{"compound": "Br-precovered (8.8 atoms/nm²), Si-terminated C54-TiSi2(111) with adsorbed SiH2Cl", "system": "slab cell with a surface area of 1.36 nm²", "method": "rev-vdW-DF2", "remark": "the surface itself rearranges; the layer has a lower arrangement that the search missed; the search may have missed a lower arrangement of the layer; may include a further rebuilding of the surface; the layer is metastable", "Bader net charge Q_ads [e]": 0.12, "adsorption-induced work function change [eV]": 0.06, "highest adsorbate normal-mode frequency (harmonic approximation) [cm⁻¹]": 2189}
{"compound": "Mo on Al's site in a stack of amorphous Al2O3 between Mo(110) electrodes", "system": "site in the amorphous Al2O3 film with 4 O bonds, 9.0 Å from the electrode's outermost plane at interface 1, 8.9×10¹³ cm⁻²", "method": "LAK", "remark": "one site in one model; unstable Bader basins", "defect-to-electrode electron transfer (Bader charge analysis)": -0.05, "Bader effective charge of the Mo atom (negative = electrons gained) [e]": 1.92}